{"formula": "AlCu3Ti2", "sg": "P63/mmc, No. 194", "case": "neutral Al-on-Ti antisite defect (Al(Ti)), 36-atom supercell, elemental reference states", "xc": "r2SCAN+D3(BJ)-ATM", "energy of formation [eV]": 0.11}
{"formula": "Au2CuTe4", "sg": "C2/m, No. 12", "case": "neutral B interstitial defect (B(i)), 28-atom supercell, elemental reference states", "xc": "r2SCAN meta-GGA", "remark": "doubtful: it includes the strain energy of another functional's geometry", "energy of formation [eV]": 2.40}
{"formula": "Ti4WGe3", "sg": "C2/c", "xc": "HSE06 hybrid DFT", "electronic density of states near the Fermi level (within about 0.4 eV) [states/eV per atom]": 0.433}
{"formula": "(001)-oriented AgRhSr4 surface", "sg": "C2/c, No. 15", "case": "11.5 Å thick", "xc": "HSE06 hybrid DFT", "E_vac − E_F [eV]": 2.47}
{"formula": "SnS2", "sg": "R-3m, No. 166", "case": "Sn-site Ti (Ti(Sn)) (site 1 of 2), site fraction 1/12", "experiment": "undoped SnS2 (CdI2 type, berndtite, P-3m1): band gap = 2.2 eV", "xc": "rev-vdW-DF2", "calculated maximum gap around the Fermi energy [eV]": 0.471, "calculated occupied-unoccupied gap [eV]": 0.471}
{"formula": "SnSi2Ge3", "sg": "Pmm2", "case": "neutral Ge-on-Sn antisite (site 1 of 2), 24-atom cell, from the pure elements", "xc": "GGA-PBEsol", "energy of formation [eV]": -0.25}
{"formula": "Al3Cu2Rh", "sg": "P4/mmm, No. 123", "xc": "MACE-MPA-0 (machine-learned potential)", "single-crystal elastic constant C44 [GPa]": 87.94, "Hill-averaged Poisson ratio": 0.337}
{"formula": "Hf2Zr7TiZn10", "sg": "I4mm", "xc": "PET-OMat-S (machine-learned potential)", "incompressibility [GPa]": 107}